Within hybrid DFT (HSE06), the point defect S$_{O}$ (4-fold site) in perovskite YGaO$_{3}$ (sublattice concentration 1/24) is found to have a computed widest band gap in the vicinity of the Fermi level of 4.887 eV and a computed HOMO-LUMO energy gap ΔE$_{HL}$ of 4.887 eV.

Within BEEF-vdW, Mg$_{2}$Y$_{2}$Rh$_{4}$SnSi$_{3}$ (space group No. 8) (remark: doubtful: it includes the strain energy of another functional's geometry) is found to have a heat of formation of -0.77 eV per atom.

Within rev-vdW-DF2+U, the point defect Re$_{Y}$ in yttrium vanadate (space group No. 141) (sublattice concentration 1/8) is found to have a M$_{tot}$ per cell of 3.998 Bohr magnetons and a largest local magnetic moment (spin contribution) of 2.205 Bohr magnetons.

HfTi$_{4}$N$_{4}$ (space group No. 87) was studied in DFT (r2SCAN), where its a equals 6.835 Å and its lattice constant c equals 4.220 Å.